Formula & Space group & System & Theory & Remark & Result & measured \\
\hline
Ga2 La1 Sr1 & P$\bar{1}$ & neutral Sr$_{i}$ center, supercell size: 32 atoms & SOGGA & - & average DOS within approximately ±0.4 eV of the Fermi level 0.794 states/eV per atom & - \\
Ni1 Pd3 Si4 & Pm & neutral V$_{Si}$ center (site 3 of 4), supercell size: 32 atoms & PBEsol & - & average DOS within approximately ±0.4 eV of the Fermi level 0.256 states/eV per atom & - \\
Al3 As4 B2 In3 Sb4 & C2 & - & r2SCAN & - & formation energy per atom -0.06 eV per atom & - \\
B12 Zr1 & Fm$\bar{3}$m & (001)-oriented surface, 11.0-Å-thick slab & PBEsol & - & vacuum work function 5.28 eV & - \\
Nb5B2As & Fmmm & neutral H interstitial, 32-atom cell, from the pure elements & PBEsol & - & formation energy E$_f$ -0.72 eV & - \\
LaY3N4 & Pm-3m & - & r2SCAN & - & mean atomic volume 15.8 Å3/atom & - \\
Al1 Mn1 Pt2 & P4/mmm & (110)-oriented surface, 16.1-Å-thick slab & HSE06 & not the ground state & calculated E$_{gap}$ 0.00 eV & - \\
face-centered cubic Zr & - & neutral V$_{Zr}$ center, supercell size: 27 atoms, reference: pure elements & HISS & doubtful: it includes the strain energy of another functional's geometry & formation energy E$_f$ 2.25 eV & Zr (β (bcc), Im-3m): vacancy formation energy 1.75 eV \\